First-principles data

| compound | method | remark | result |
|---|---|---|---|
| KHgF$_{3}$ (110) [Pm$\bar{3}$m] covered by FePt (100) [P4/mmm] | r2SCAN+rVV10 | this method failed a lab check: work of separation | work of separation per unit area 2.58 J/m² |
| YAg/AlGaN$_{2}$ (0001) Schottky junction | r2SCAN with HSE06 band edges | this method failed its lab check | Schottky barrier to the conduction band 0.06 eV; Schottky barrier to the valence band 4.12 eV |
| R-3m SrSn2As2(0001) on Imma MgB7(011) | r2SCAN+rVV10 | this method failed a lab check: work of separation | work of separation per unit area 1.26 J/m² |
| P4/nmm ThOTe(001) on I41/amd TbPO4(110) | r2SCAN+rVV10 | - | work of separation per unit area 0.26 J/m²; shortest nearest-neighbour distance across the interface 3.12 angstrom; interfacial dipole shift -0.38 eV |
| monolayer GaSe stacked on monolayer MoSe$_{2}$ | r2SCAN+rVV10 with HSE06 band edges | this method failed a lab check: barrier for holes | valence band lineup (MoSe$_{2}$ measured from GaSe) 0.723 eV |
| β-Ga$_{2}$O$_{3}$–β-Ga$_{1.75}$In$_{0.25}$O$_{3}$ heterointerface, pseudomorphic on β-Al$_{0.5}$Ga$_{1.5}$O$_{3}$(010) | a dielectric-dependent hybrid + spin-orbit coupling | - | conduction band lineup (β-Ga1.75In0.25O3 measured from β-Ga2O3) -0.259 eV; calculated band gap E$_{g}$ of β-Ga$_{2}$O$_{3}$ 5.159 eV; calculated band gap E$_{g}$ of β-Ga1.75In0.25O3 4.894 eV |
| MgBr$_{2}$ (0001) [P$\bar{3}$m1] covered by Mo$_{2}$N (101) [I4$_{1}$/amd] | r2SCAN+rVV10 | - | shortest nearest-neighbour distance across the interface 2.97 angstrom; interfacial dipole shift 0.46 eV |
| IrO$_{2}$ (110) [P4$_{2}$/mnm] contact to ThOS (001) [P4/nmm] | r2SCAN+rVV10 with HSE06 band edges | this method failed a lab check: a barrier's change between two metals on one substrate | Schottky barrier to the conduction band 0.83 eV; Schottky barrier to the valence band 1.01 eV |
| P21/m MoTe2(001) on F-43m InAs(110) | r2SCAN+rVV10 with HSE06 band edges | this method failed a lab check: a barrier's change between two metals on one substrate | Schottky barrier to the conduction band 0.02 eV; Schottky barrier to the valence band 0.27 eV |
| GeTe (11$\bar{2}$0) [R3m] covered by ScAl$_{3}$ (100) [Pm$\bar{3}$m] | r2SCAN+rVV10 | this method failed a lab check: work of separation | work of separation per unit area 1.36 J/m² |
| Mo-terminated rhombohedral MoB2-structured MoB$_{2}$ (0001)/Sb (0001) interface | r2SCAN+rVV10 | - | interface separation energy 1.95 J/m²; Young's contact angle 0 °; interlayer distance at the interface 2.32 angstrom |
| TiAl (110) [P4/mmm] contact to SrZn$_{2}$P$_{2}$ (10$\bar{1}$1) [P$\bar{3}$m1] | r2SCAN+rVV10 with HSE06 band edges | this method failed a lab check: a barrier's change between two metals on one substrate | Schottky barrier to the conduction band 0.51 eV; Schottky barrier to the valence band 0.94 eV |